{"formula": "ordered Mg0.5Zn0.5O", "sg": "C2, #5", "case": "ε_[010] = -0.75%, uniaxial", "xc": "DFT-PBEsol", "longest Mg–X distance (X = first-shell neighbor) [Å]": 1.975, "⟨ε⊥⟩ [%]": 0.319}